DFT results

crystal  symmetry  functional  result
AmNaFr$_{2}$F$_{6}$  #225  DFT-r2SCAN  total magnetic moment per atom 0.60 μ_B/atom
O3-sodium ferrite  -  r2SCAN+U  average volume of sodium atoms by Bader partitioning 7.6 Å^3; average volume of iron atoms by Bader partitioning 7.7 Å^3; average volume of oxygen atoms by Bader partitioning 13.6 Å^3
ScPd2Au8  C2/m  DFT-r2SCAN  L* 81; a* coordinate in CIELAB color space 0.00; yellowness (b*) 2; chroma in the CIE L*a*b* colour space 2
GaMg$_{2}$LaSi  #107  DFT-r2SCAN  electric field gradient (EFG) V$_{zz}$ at lanthanum nuclei 6.12 ×10²¹ V/m²; asymmetry parameter of the electric field gradient at La 0.00; abs(C$_{Q}$) for La 30.5 MHz; highest ν$_{NQR}$(La) 6.53 MHz; electric field gradient (EFG) V$_{zz}$ at magnesium nuclei -0.69 ×10²¹ V/m²; asymmetry parameter of the electric field gradient at Mg 0.29
Nb4InB2As  P-6m2  DFT-r2SCAN  Nb–B nearest-neighbor distance 2.25 angstrom; Nb–As nearest-neighbor distance 2.63 angstrom; Nb–In nearest-neighbor distance 3.04 angstrom
Pt$_{3}$IrLa$_{2}$Si$_{4}$  #115  DFT-r2SCAN  average Bader charge of La 1.62 e; average Bader charge of Ir -1.23 e; average Bader charge of Pt -1.70 e; average Bader charge of Si 0.78 e
Zr$_{4}$BTe$_{4}$  #12  DFT-r2SCAN  n(Te 5p) per atom summed over filled states 4.4; tellurium 5p band centre (filled states only, Fermi level at zero) -3.15 eV
TiRhIrAl  F-43m  DFT-r2SCAN  wavelength at the reflectance minimum 460 nm; reflectivity at the dip wavelength 41 %